With r2SCAN meta-GGA, we obtain for Ti2BC (Cmcm) a mean Bader basin volume (Ti) of 8.7 Å³, a mean Bader basin volume (B) of 11.4 Å³ and a mean Bader basin volume (C) of 13.2 Å³.
With r2SCAN meta-GGA, we obtain for tetragonal Sn₂Ag₆Ba (P4/mmm) a permittivity at 633 nm (ε1) of -6.2 and a permittivity at 633 nm (ε2) of 18.